DFT results

compound	symmetry	case	theory	remark	result
MgZnO2	Pmc2_1, No. 26	N_{O} center, ordered alloy, substitution at a 2a site surrounded by 2 magnesium and 2 zinc atoms on average 1.98 Å away, grown to best favour this substitution, with nitrogen and oxygen chemical potentials of -1.03 and -3.28 eV referenced to the pure elements	r²SCAN with HSE06 band edges	the host itself is unstable; the chemical potentials are unsure; the defect may not keep this charge in a larger cell; an unsure finite-size correction; not checked against measurements	E_f(q = +4, E_F = E_VBM) 1.07 eV
MgZn3Se4	P-43m	interstitial Fe, an ordered alloy, in the growth that favours it most, with chemical potentials relative to the elements of 0 eV for Fe	r²SCAN with HSE06 band edges	a lower state may be missing; not checked against measurements	E_f(q = +2, E_F = E_VBM) -0.35 eV; E_f(q = +1, E_F = E_VBM) 0.71 eV; E_f(q = 0, E_F = E_VBM) 3.25 eV; E_f(q = -1, E_F = E_VBM) 6.54 eV; defect formation energy E^f for a mid-gap Fermi level 2.03 eV
tetragonal PbTiO3	P4mm	As on O's site, on the 1b site with 1 Ti neighbours at a mean 1.76 Å, with the pure elements as reservoirs	DFT-HSE06	an unsure finite-size correction; not checked against measurements	E_f(q = +7, E_F = E_VBM) -2.19 eV
Si-I	-	La_{Si} center, best-case growth conditions for incorporation, μ_La = -2.09 eV and μ_Si = 0 eV with the elemental standard states as zero	r²SCAN with HSE06 band edges	not converged with the cell's size; not checked against measurements	E_f(q = +2, E_F = E_VBM) 4.11 eV